| Formula | Symmetry | System | Method | Remark | Substitution energy [eV] |
|---|---|---|---|---|---|
| CuGaO2 | Pna21 | S substituting for O (site 2 of 2), 1 in 16 | rev-vdW-DF2 | doubtful: it includes the strain energy of another functional's geometry | 1.7 |
| orthorhombic Ga₄CoRu₃La₂ | No. 21 | Cu_Ru defect (site 2 of 3), 1 out of 9 | DFT-r2SCAN | - | -0.1 |
| monoclinic Al₃Ga₅Sb₈ | No. 8 | Si_Al defect (site 2 of 3), 1 out of 6 | DFT-r2SCAN | doubtful | 1.6 |
| tetragonal In₂PdHf | No. 123 | Ga_In defect, 1 out of 16 | DFT-PBEsol | - | -0.2 |
| tetragonal GaPd₆Zr | No. 123 | In_Pd defect (next to 2 Ga, 8 Pd and 2 Zr), 1 out of 24 | r2SCAN+SOC | doubtful: it includes the strain energy of another functional's geometry | 0.0 |
| cubic AlB₃N₄ | No. 215 | Si_B defect, 1 out of 12 | rVV10 | doubtful: it includes the strain energy of another functional's geometry | 2.8 |
| SrPd4Si | Pmma | Y substituting for Sr, 1 in 4 | DFT-r2SCAN | - | -0.9 |
| YScIn6 | P4/mmm | Cd substituting for In (next to 8 In and 4 Y), 1 in 24 | DFT-r2SCAN | - | 0.1 |